Q: What does PET-OMAD-S (machine-learned potential) give for tetragonal HgMgS2 (No. 115) (remark: without LO-TO splitting)?
A: The top zone-centre optical mode is 346 cm-1.

Q: What does MACE-MPA-0 (machine-learned potential) give for tetragonal Co2SnY (No. 139) (keeping the YRh2Sn lattice) (remark: doubtful: it relaxed to a cell whose proportions differ from the given one's by over 8%; without LO-TO splitting)?
A: The top zone-centre optical mode is 164 cm-1.

Q: What does PBEsol give for orthorhombic AsPSr (No. 63) (remark: without LO-TO splitting)?
A: The top zone-centre optical mode is 237 cm-1.

Q: What does PBEsol give for orthorhombic Al4CO4 (aluminium tetraoxycarbide) (No. 36) (biaxial ε∥ = -0.5%, (001) plane) (remark: without LO-TO splitting)?
A: The top zone-centre optical mode is 898 cm-1.

Q: What does PET-OMAD-S (machine-learned potential) give for Y2ScRh3Ni3In3 (Imm2) (remark: without LO-TO splitting)?
A: The top zone-centre optical mode is 234 cm-1.

Q: What does r2SCAN give for tetragonal YOBr (yttrium oxide bromide) (No. 129) (keeping the LaOBr lattice) (remark: without LO-TO splitting)?
A: The top zone-centre optical mode is 457 cm-1.

Task: estimate the PET-MAD-S 1.6 (machine-learned potential) result for tetragonal AlGaIn2S4 (No. 121) (remark: without LO-TO splitting).
Answer: top zone-centre optical mode 460 cm-1

Task: estimate the r2SCAN result for Ca3SnF2 (Cmcm) (+1.6% biaxial strain in the (001) plane, other dimensions held) (remark: without LO-TO splitting).
Answer: top zone-centre optical mode 397 cm-1

Q: What does PET-MAD-S 1.6 (machine-learned potential) give for cubic Cu3LiTe4Ti (No. 215) (biaxial ε∥ = +4.5%, (111) plane) (remark: without LO-TO splitting)?
A: The top zone-centre optical mode is 287 cm-1.

Q: What does HSE06 give for WInO4 (Cmmm) (+1% biaxial strain in the (001) plane) (remark: without LO-TO splitting)?
A: The top zone-centre optical mode is 820 cm-1.

Task: estimate the PBEsol result for Zn2GaAl2 (P-3m1) (remark: without LO-TO splitting).
Answer: top zone-centre optical mode 245 cm-1

Task: estimate the r2SCAN result for triclinic CrMoTa4Ti4 (No. 2) (biaxial ε∥ = -2.4%, (001) plane) (remark: without LO-TO splitting).
Answer: top zone-centre optical mode 259 cm-1

Task: estimate the PBEsol result for HfTiAu2 (P4mm) (-2.25% biaxial strain in the (001) plane, other dimensions held) (remark: without LO-TO splitting).
Answer: top zone-centre optical mode 272 cm-1

Q: What does PBEsol give for cubic Cl6Cs2LiTl (No. 225) (biaxial ε∥ = +0.5%, (001) plane) (remark: without LO-TO splitting)?
A: The top zone-centre optical mode is 260 cm-1.

Q: What does Hartree-Fock give for rhombohedral BBrCd2ClO3Tl (No. 146) (remark: without LO-TO splitting)?
A: The top zone-centre optical mode is 1318 cm-1.

Q: What does Stillinger-Weber (force field) give for rhombohedral CdSe4Zn3 (No. 160) (biaxial ε∥ = +2.4%, (11-20) plane) (remark: without LO-TO splitting)?
A: The top zone-centre optical mode is 320 cm-1.